Computed values

Eu2CdAs2 (Cmc2_1) was studied in r²SCAN+rVV10, where its bulk elastic modulus equals 47 GPa. Within r²SCAN+U, Ba3Fe2O5Br2 (I2_13) is found to have a bulk elastic modulus of 68 GPa. LiGeTe2 (P-1) was studied in r²SCAN+rVV10, where its bulk elastic modulus equals 22 GPa. Within r²SCAN, VNi9Ga2 (P4/mmm) is found to have a bulk elastic modulus of 216 GPa. Within r²SCAN, Ba3Tm2O5Cl2 (I4/mmm) is found to have a bulk elastic modulus of 74 GPa. YTi2Co3 (P4/mmm) was studied in r²SCAN, where its bulk elastic modulus equals 125 GPa. Ti5AgZn6 (Immm) was studied in r²SCAN, where its bulk elastic modulus equals 112 GPa. DyPdGe (Imm2) was studied in r²SCAN, where its bulk elastic modulus equals 109 GPa. Mg2Pd3Zn3 (Pmmm) was studied in r²SCAN, where its bulk elastic modulus equals 111 GPa. Cu3Al (Pmmm) was studied in r²SCAN, where its bulk elastic modulus equals 149 GPa. Ta3W (Pm-3n) was studied in r²SCAN, where its bulk elastic modulus equals 228 GPa. Within r²SCAN+rVV10, W(PO4)2 (P-3m1) is found to have a bulk elastic modulus of 90 GPa.